| Formula | Space group | System | Theory | Result | experiment |
|---|---|---|---|---|---|
| Hg2SiTe4 | I-42m | - | vdW-DF2 | volume 36.9 Å³ per atom | - |
| GaNi4SbZr2 | P-3m1 | -1% uniaxial strain along [1-100] | HSE06 hybrid DFT | computed band gap 0.00 eV | - |
| CoNi3Sn2 | P-3m1 | - | DFT-LDA | density of states within about 0.2 eV of the Fermi level 0.684 states/eV per atom | - |
| Pt5Al6 | Immm | on the lattice of Ni5Al6 | r2SCAN meta-GGA | reflectance at 589 nm 57.07 %; refractive index at 589 nm 2.084; extinction coefficient at 589 nm 3.147; refractive index at 193 nm 1.941; extinction coefficient at 193 nm 1.504 | - |
| O8TiW2 | P-3m1 | - | N12 | computed smallest direct gap 2.525 eV | - |
| MnO4Pt | C2/m | - | r²SCAN+D3(BJ) | magnetic moment 0.50 μB per atom | - |
| 15R-ZnS | R3m | -1.5% uniaxial strain along [0001] | DFT (PBEsol) | computed smallest direct gap 2.196 eV | unstrained ZnS (zincblende, F-43m): band gap = 3.54 eV (300 K, direct) |
| SnF4 | C2/c | - | HSE06+D3 | computed band gap 4.85 eV | - |
| CaO3Sb | R-3 | +4.5% shear strain between [11-20] and [0001] | vdW-DF2 | computed band gap 1.14 eV | - |
| B1 CTa | - | - | WC | density of states within about 0.2 eV of the Fermi level 0.311 states/eV per atom; mean Fermi velocity 9.570 10⁵ m/s | - |
| wurtzite AlN | - | +3.38% shear strain between [11-20] and [1-100] | r2SCAN meta-GGA | electron effective mass 0.31 electron masses | - |
| As3BiGa5N | R3m | - | PET-OMat-S (machine-learned potential) | bulk modulus 55 GPa | - |